Calculated properties

Calculations on L12 CuPd3 with HSE06 yield a mean density of states in a window of roughly ±0.2 eV centred on E_F of 0.688 states/eV per atom.
Calculations on tetragonal Fe3Mn5N2 (I4/mmm) with LDA (remark: doubtful: it includes the strain energy of another functional's geometry) yield a ΔE_mix vs. Pm-3m Mn4N and Pm-3m Fe4N of -72.93 meV per atom.
Calculations on LaYInAl (F-43m) with HSE06 yield a wavenumber of the lowest-lying optical phonon at the Brillouin zone centre (negative if imaginary) of 126.8 1/cm.
With vdW-DF2, we obtain for rhombohedral ScTlF6 (R-3) (uniaxial strain ∥ [0001]: +3.6%) a calculated lowest direct band-gap energy E_dir of 3.050 eV.
Calculations on SiPtO4 (I41md) with r2SCAN-L yield a conduction-band effective mass of 0.55 m₀.
Calculations on TlNbO4 (P2/c) with HSE06 (remark: without LO-TO splitting) yield an ω_max(Γ) of 799 1/cm.
With r2SCAN, we obtain for alpha-calcium fluoride (uniaxial strain ∥ [110]: -1%) an E_strain of 0.438 meV per atom and a σ (uniaxial, tension positive) of -1.045 GPa.
With PET-OMat-S (machine-learned potential), we obtain for orthorhombic Al3BP3Sb (Pmm2) a wavenumber of the lowest-lying optical phonon at the Brillouin zone centre (negative if imaginary) of 43.30 1/cm.
Calculations on cubic Cu3Si (tricopper silicide) (Pm-3m) with vdW-DF-cx yield a mean atomic volume of 11.6 A^3/atom.
Calculations on orthorhombic AgCs4I3 (Cmmm) (pressurized to 8 GPa) with HISS+SOC yield a calculated E_gap of 1.28 eV.
Calculations on hexagonal ReTiSi (P-62m) with TPSS yield a mean atomic volume of 14.2 A^3/atom.
With MACE-MPA-0 (machine-learned potential), we obtain for orthorhombic Rb3ClIBr (Imm2) a mean atomic volume of 43.6 A^3/atom.
With r2SCAN+SOC, we obtain for orthorhombic SnZr5 (Cmmm) a mean atomic volume of 22.7 A^3/atom.
With AM05, we obtain for monoclinic Sn2Cu2Mg (C2/m) a ΔH_f of 0.01 eV per atom.
Calculations on trigonal V3S5Se (P3m1) with r2SCAN+rVV10 (remark: doubtful: it includes the strain energy of another functional's geometry) yield a ΔH_f of -1.07 eV per atom.
Calculations on rhombohedral SbCrO3 (R3c) with HSE06 (remark: doubtful) yield a magnetization M of 0.00 μB/atom.